Calculated properties

[DFT (r2SCAN)] LaLuO3 (lanthanum lutetium oxide) (P3m1, No. 156), (11-20)-oriented surface, 3.7 Å thick film: surface energy σ = 1.06 J/m²
[hybrid DFT (HSE06)] Ca2YAu3 (Cmmm), (010) surface, 15.2 Å film: theoretical bandgap energy = 0.00 eV
[DFT (r2SCAN)] W4C3 (R-3m, No. 166): enthalpy of formation = 0.17 eV/atom
[DFT (LDA)] Cs2OsO4 (I-42m): effective mass of electrons = 2.50 mₑ
[DFT (PBEsol)] breathing pyrochlore CuGaCr4S8 (remark: not the ground state): theoretical electronic gap between occupied and empty levels = 0.000 eV
[MACE-MPA-0 (machine-learned potential)] SrAg3Ga (I4mm, No. 107) (remark: doubtful: it relaxed to a cell whose proportions differ from the given one's by over 8%): cell volume per atom = 23.6 Å³/atom
[hybrid DFT (HSE06)] Ti3CN2 (P4/nmm), (001) surface, 12.7 Å film: theoretical bandgap energy = 0.00 eV
[DFT (r2SCAN)] La4HfAs5 (I4, No. 79), (100)-oriented surface, 9.4 Å thick film: surface energy σ = 0.93 J/m²
[DFT (LDA)] MgZnGaPN4 (Pc, No. 7) (remark: doubtful: it includes the strain energy of another functional's geometry): formation energy referenced to the Pmn21 phases of Mg2GaPN4 and Zn2GaPN4 = -4.568 meV per atom
[hybrid DFT (HSE06)] Sc3NiZn2 (P4/mmm, No. 123), (110)-oriented surface, 4.6 Å thick film: electronic density of states near the Fermi level (within about 0.2 eV) = 0.799 states/eV per atom
[DFT (r2SCAN)] NbRu2NiAl2 (Amm2), (010) surface, 4.2 Å film: surface energy σ = 2.21 J/m²
[PET-OMat-S (machine-learned potential)] ZrRhAs (F-43m, No. 216), (110)-oriented surface, 8.5 Å thick film: surface energy σ = 1.56 J/m²
[GAM] Mg4ScZn5 (P4/mmm), (110) surface, 9.2 Å film (remark: doubtful: it includes the strain energy of another functional's geometry): surface energy σ = 1.02 J/m²
[DFT (r2SCAN)] HfZr2Zn3 (P4/mmm, No. 123), neutral interstitial O atom, 24-atom cell, chemical potentials of the pure elements: energy of formation = -3.73 eV
[DFT (LDA)] CrIr5 (Amm2), neutral Ir vacancy (site 2 of 5), 36-atom cell: electronic density of states near the Fermi level (within about 0.4 eV) = 0.947 states/eV per atom
[hybrid DFT (HSE06)] RbNaTlBi, (11-20) thin film, film thickness ~11 Å, plane indexed on the ordered lattice, In replacing the outermost Na atoms: ionisation energy = 3.63 eV
[DFT (r2SCAN)] CsLiCu2Br4 (I222, No. 23): cell volume per atom = 32.3 Å³/atom
[DFT (PBEsol)] U2Fe2Sn (P4/mbm, No. 127), (100)-oriented surface, 10.8 Å thick film: electronic density of states near the Fermi level (within about 0.2 eV) = 1.552 states/eV per atom
[DFT (r2SCAN)] BaMg2AgSi (I4mm, No. 107), neutral antisite Si on the Ag sublattice, 25-atom cell, chemical potentials of the pure elements: energy of formation = -0.43 eV
[hybrid DFT (HSE06)] ZrTiSi (I4/mmm, No. 139), (001)-oriented surface, 14.7 Å thick film: work function = 3.30 eV
[r2SCAN+SOC] Y4ZnAl3 (P4/mmm), Hf substituting for Y (next to 4 Al and 4 Zn), 6.25% Hf: electronic density of states near the Fermi level (within about 0.4 eV) = 0.561 states/eV per atom
[r2SCAN-L] Zr3InC (Cmcm, No. 63): electronic density of states near the Fermi level (within about 0.4 eV) = 0.649 states/eV per atom
[DFT (PBEsol)] AuSnBi (P3m1, No. 156), (11-20)-oriented surface, 4.2 Å thick film: electronic density of states near the Fermi level (within about 0.2 eV) = 0.672 states/eV per atom
[DFT (PBEsol)] TiAl3-type TaNi3, (100)-oriented surface, 7.2 Å thick film: surface energy σ = 3.08 J/m²